Within PBEsol, the Mg2SnS3(010) surface (Immm) (13.7 Å film) is found to have a specific surface energy of 0.26 J/m².
Within PET-OMAD-S (machine-learned potential), the lithium gallium disulfide(10-10) surface (P-3m1) (15.3 Å film) is found to have a specific surface energy of 0.45 J/m².
The (110) surface of HfPdBi (I4mm) (9.6 Å film) was studied in PBE, where its specific surface energy equals 0.96 J/m².
The (110) surface of Na4H3F (P4/mmm) (7.2 Å film) was studied in MACE-MPA-0 (machine-learned potential), where its specific surface energy equals 0.29 J/m².
the Ta2Nb2BC(10-10) surface (P-3m1) (8.1 Å film) was studied in PET-OMAD-S (machine-learned potential), where its specific surface energy equals 3.13 J/m².
Within SevenNet-l3i5 (machine-learned potential), the (11-20) surface of InGaAsSb (P3m1) (8.7 Å film) is found to have a specific surface energy of 0.40 J/m².
the W3Ag(010) surface (Cmmm) (8.8 Å film) was studied in PBEsol, where its specific surface energy equals 2.67 J/m².
The (100) surface of Ga6P5As (C2) (11.8 Å film) was studied in PBE, where its specific surface energy equals 0.74 J/m².
the wurtzite magnesium selenide(11-20) surface (P6_3mc) (4.2 Å film) was studied in PET-OMat-S (machine-learned potential), where its specific surface energy equals 0.36 J/m².
the RhCo(11-20) surface (P-6m2) (6.6 Å film) was studied in PBE, where its specific surface energy equals 2.29 J/m².
Within RPBE, the In2PSb(11-20) surface (P3m1) (4.4 Å film) (remark: doubtful: it includes the strain energy of another functional's geometry) is found to have a specific surface energy of 0.22 J/m².
Within SevenNet-0+D3(BJ) (machine-learned potential), the Ga3AlAs2Sb2(11-20) surface (P3m1) (8.4 Å film) is found to have a specific surface energy of 0.60 J/m².